r²SCAN+rVV10 predicts that one CH4 molecule in a-SiO<sub>2</sub> (at the transition state in the bottleneck of one simulation cell, within a ring of 8 Si and 8 O, centered 2.02 Å from the nearest atom of the unperturbed glass, shortest contact H···O 2.14 Å) (remark: a learned potential made the glass) has a 13th largest harmonic wavenumber of the guest species with the host immobilized of 310 cm^-1 and a 14th largest harmonic wavenumber of the guest species with the host immobilized of 120 cm^-1.